HSE run on AlBN₂ in Pmn2₁, +1% (100) biaxial strain finished: calculated bandgap = 5.53 eV